{"compound": "Si(100) (2×1) reconstructed surface with every dimer atom capped by one H", "system": "reaction Ru(tmm)(CO)3 → Ru(tmm)(CO)2* + CO (Ru(tmm)(CO)3 = tricarbonyl(trimethylenemethane)ruthenium) at a full inhibitor layer of butylphosphonic acid (bound by BuPO3H2 + H* → PC4H10O3* + H2; 5.1 per nm²), 1.18 nm² periodic slab model", "method": "r2SCAN+rVV10", "remark": "not checked against measurements; a surface atom is drawn up, over an unknown barrier; from a constrained structure, not a true saddle; its electronic state is in doubt; other bonds change too", "transition-state energy (relative to the separated reactants) [eV]": 5.24, "activation barrier (from the adsorbed state) [eV]": 5.70, "shift of the transition-state energy by the inhibitor (inhibited less uninhibited surface, each at its best site) [eV]": 3.90}
{"compound": "reaction [CH3][N]1[Si]2[N]([CH3])[C]12[CH3]* → cyclo[C(CH3)(NCH3)N(CH3)Si]* on Ru(10-11)", "method": "optB88-vdW//rev-vdW-DF2", "remark": "the same calculation in rev-vdW-DF2 missed its lab check; a bond is so stretched that an adsorbate may be little more than its pieces; further bonds break past the saddle", "activation barrier from the adsorbed reactant [eV]": 0.18}